When a PtPdSi4(11-20) slab (space group R-3m, rhombohedral) (8.7 Å thick film) is calculated with PBE, the average nearest-neighbor distance is 2.504 angstrom, the extent of the slab's atomic coordinates along the surface normal is 6.549 angstrom and the shortest interatomic distance is 2.458 angstrom.
When the (101) surface of Bi2O2Te (space group I4/mmm) (3.8 Å film) is calculated with r2SCAN, the average nearest-neighbor distance is 2.309 angstrom, the extent of the slab's atomic coordinates along the surface normal is 1.895 angstrom and the shortest interatomic distance is 2.104 angstrom.
When an ultrathin sheet of In3GaSe3S (space group Pm, monoclinic) (1-layer) is calculated with PBE+D3(BJ), the average nearest-neighbor distance is 2.540 angstrom, the z_max − z_min of the atomic positions is 5.285 angstrom, the a-axis lattice constant is 3.921 angstrom and the lattice parameter b is 6.787 angstrom.
We ran r2SCAN on the (100) surface of LaIrGe3 (space group I4mm) (6.6 Å film) and found that its average nearest-neighbor distance is 2.579 angstrom, its extent of the slab's atomic coordinates along the surface normal is 4.728 angstrom and its shortest interatomic distance is 2.374 angstrom.
We ran PBEsol on a RuNiGe2(001) slab (space group P2_1, monoclinic) (14.2 Å thick film) and found that its average nearest-neighbor distance is 2.392 angstrom, its extent of the slab's atomic coordinates along the surface normal is 13.64 angstrom and its shortest interatomic distance is 2.353 angstrom.
When an InGaAlSb3(11-20) slab (space group P3m1, trigonal) (6.6 Å thick film) is calculated with PBEsol, the average nearest-neighbor distance is 2.685 angstrom, the extent of the slab's atomic coordinates along the surface normal is 5.237 angstrom and the shortest interatomic distance is 2.638 angstrom.
When an YScAlN3(11-20) slab (space group P3m1, trigonal) (9.5 Å thick film) is calculated with PBEsol, the average nearest-neighbor distance is 2.045 angstrom, the extent of the slab's atomic coordinates along the surface normal is 8.591 angstrom and the shortest interatomic distance is 1.874 angstrom.
We ran LDA on an Au2AgSn(11-20) slab (space group P-6m2, hexagonal) (8.3 Å thick film) and found that its average nearest-neighbor distance is 2.707 angstrom, its extent of the slab's atomic coordinates along the surface normal is 7.294 angstrom and its shortest interatomic distance is 2.688 angstrom.
We ran PBEsol on a LaAgCoGe2(100) slab (space group I-4m2, tetragonal) (8.4 Å thick film) and found that its average nearest-neighbor distance is 2.523 angstrom, its extent of the slab's atomic coordinates along the surface normal is 6.470 angstrom and its shortest interatomic distance is 2.358 angstrom.
When a VTaC2(10-10) slab (space group R-3m, rhombohedral) (4.4 Å thick film) is calculated with PBE, the average nearest-neighbor distance is 1.988 angstrom, the extent of the slab's atomic coordinates along the surface normal is 3.453 angstrom and the shortest interatomic distance is 1.881 angstrom.
We ran PBE on a Ti2CN(10-10) slab (space group R-3m, rhombohedral) (4.4 Å thick film) and found that its average nearest-neighbor distance is 1.967 angstrom, its extent of the slab's atomic coordinates along the surface normal is 3.946 angstrom and its shortest interatomic distance is 1.897 angstrom.
When a CoAl2(001) slab (space group I4/mmm, tetragonal) (12.4 Å thick film) is calculated with PBEsol, the average nearest-neighbor distance is 2.475 angstrom, the extent of the slab's atomic coordinates along the surface normal is 10.84 angstrom and the shortest interatomic distance is 2.464 angstrom.